Simulation summary

compound & space group & system & method & result \\
\hline
LaSiO & C2/m & cell parameters taken from GdSiO & HISS & calculated energy band gap 1.0 eV \\
Co$_{3}$Si$_{2}$ & P4/mmm & cell parameters taken from Co$_{3}$Al$_{2}$ & GGA-PBEsol & mean density of states in a window of roughly ±0.2 eV centred on E$_{F}$ 0.949 states/eV per atom; degree of spin polarisation around E$_{F}$ -60.13 %; largest atomic spin magnetic moment 1.772 μ_B \\